Within DFT (r2SCAN), manganese aluminum in Pm-3m, No. 221 is found to have a net magnetic moment μ of 1.7 Bohr magnetons per atom.
Within revTPSS, TaVSe5 in I4mm, No. 107 (under 8 GPa pressure) is found to have an electronic DOS in a window of about ±0.2 eV centered on the Fermi energy of 0.553 states/eV per atom.
Ge6TeSe5 in Cm (+1.2% uniaxial strain along [001]) was studied in HSE06@PBE (remark: doubtful: the step to a band edge, which was taken from another method's bands, may not hold here), where its calculated energy gap equals 0.4 eV.
Within WC, rock-salt barium monotelluride in Fm-3m, No. 225 is found to have a calculated energy gap of 1.4 eV.
Within DFT (r2SCAN), jadeite (NaAlSi2O6) in C2/c, No. 15 (+1.5% biaxial strain parallel to (001), zero out-of-plane strain) is found to have an electron band mass of 0.44 m_e.
Within PET-OMAD-S+D3(BJ) (machine-learned potential), InGaN2 in P3m1 (+2.4% uniaxial strain along [0001]) (remark: without LO-TO splitting) is found to have a highest-frequency Γ mode without LO–TO splitting of 639 cm-1.
Within DFT (PBE), LiCuInGaO4 in P3m1, No. 156 is found to have an atomic volume of 13 Å3/atom.
HgZnO2 in P3m1 was studied in SevenNet-0 (machine-learned potential), where its ΔE_f equals -0.8 eV per atom.
Within DFT (PBE), delafossite AgTaN2 in R-3m, No. 166 (remark: without LO-TO splitting) is found to have a highest-frequency Γ mode without LO–TO splitting of 714 cm-1.
Within DFT (LDA), MgEu in Pm-3m, No. 221 (uniaxial strain ε = -3% along [001]) (remark: doubtful) is found to have an electronic DOS in a window of about ±0.2 eV centered on the Fermi energy of 0.802 states/eV per atom and a spin polarization near the Fermi level of 7.26 %.
Ti3Ir3GeSi2 in P-6, No. 174 was studied in DFT (LDA), where its electronic DOS in a window of about ±0.2 eV centered on the Fermi energy equals 0.725 states/eV per atom.
Within PET-OMAD-S (machine-learned potential), MgSn3 in P63/mmc, No. 194 is found to have an atomic volume of 25 Å3/atom.